Calculated properties

At the PBEsol0 level, SnPbZnMgS$_{4}$ (space group P2/m, No. 10) (remark: doubtful: it includes the strain energy of another functional's geometry) shows an energy of mixing from Mg2PbSnS4 and Zn2PbSnS4 in the P2/m structure of 4.925 meV/atom.